InMe2(OiPr) adsorbed on bare Cu(111), coverage 0.67 per nm², intact
functional: rev-vdW-DF2
remark: at best metastable, as a reacted form is lower in r2SCAN+rVV10
shortest adsorbate–surface In–Cu distance: 2.69 Å